Computed values

Compound	Symmetry	System	Method	Remark	Ionization potential [eV]
HfO2 (hafnium(IV) oxide)	Pbcn	(010) surface, 11.4 Å film	r2SCAN+D3(BJ)	-	7.25
K2CaBr4	C2/m	(100) surface, 18.3 Å film	GGA-PBEsol	-	5.95
Ag2AlBSe4	I-4	(100) surface, 11.5 Å film	HSE06 hybrid DFT	-	6.13
ordered Mg0.5Hg0.5I(11-20) surface	R-3m	12.3 Å film	GGA-PBEsol	-	4.78
ZrPt2S2Se4	Cm	sheet, 1 layer	optB88-vdW	doubtful	5.77
AuCa2O2Br(11-20) surface	R-3m	3.8 Å film	HSE06 hybrid DFT	-	5.25
CuLaMgP2(11-20) surface	P3m1	6.2 Å film	HSE06 hybrid DFT	-	4.26
YHBrI	P63mc	atomically thin sheet, 4 layers	HISS	doubtful	6.53